Calculated properties

gallium phosphide, single point on the r2SCAN geometry by r²SCAN with independent particles and r²SCAN's gap, at 589 nm → real part of the refractive index 3.47, optical birefringence 0.000; vs experimental value: refractive index 3.32 (zincblende, at 299792 nm, at 1 THz)
lithium metagermanate [Cmc21] by DFT (PBEsol) (remark: of the electrons alone, at long wavelengths) → real part of the refractive index 1.75, optical birefringence 0.0461; vs experimental value: refractive index 1.73 (orthorhombic, at 589 nm)
chalcostibite copper antimony disulfide [Pnma] by BLYP (remark: of the electrons alone, at long wavelengths) → real part of the refractive index 3.52, optical birefringence 0.272
indium(I) iodide [Cmcm], r2SCAN+rVV10 optimized structure by r²SCAN+rVV10 with independent particles and r²SCAN+rVV10's gap (remark: at long wavelengths) → real part of the refractive index 3.06, optical birefringence 0.261
rock salt rubidium chloride, r2SCAN-D4 optimized structure by DFT (r2SCAN) (remark: of the electrons alone, at long wavelengths) → real part of the refractive index 1.50, optical birefringence 0.000; vs experimental value: refractive index 1.4936 (cubic, at 589 nm)
2H-gallium(II) sulfide, r2SCAN+rVV10 optimized structure by r²SCAN+rVV10 with independent particles and r²SCAN+rVV10's gap, at long wavelengths → real part of the refractive index 2.57, optical birefringence 0.0457; vs experimental value: refractive index 2.715 (at 633 nm)
zircon-type terbium phosphate by r²SCAN+D3 (remark: of the electrons alone, at long wavelengths) → real part of the refractive index 1.77, optical birefringence 0.0987; vs experimental value: refractive index 1.677 (at 589 nm, in the basal plane)
2H-zinc sulfide by r²SCAN+D3 (remark: of the electrons alone, at long wavelengths) → real part of the refractive index 2.32, optical birefringence 0.0240; vs experimental value: ZnS (wurtzite, P63mc): size of the birefringence 0.02; ZnS (zincblende, F-43m): refractive index 2.36 (single crystal, n0)